Calculated properties

VRu2Sb [I4/mmm, #139], without spin polarization
functional: DFT (r2SCAN)
crystal density: 10.46 g/cm3
E_coh per atom: 5.10 eV/atom
total DOS at the Fermi energy: 0.588 per eV per atom